DFT results

Compound & Method & Remark & Energy barrier for migration along [1-100] of the pair formed by Nb on a Ru site and a Ru vacancy [eV] & Energy barrier for migration along [11-2-3] of the pair formed by Nb on a Ru site and a Ru vacancy [eV] \\
\hline
Nb diffusion along the (11-22)[1-100] symmetric tilt grain boundary in hcp Ru & RPBE & the same calculation in r2SCAN missed its lab check & 2.05 & 1.53 \\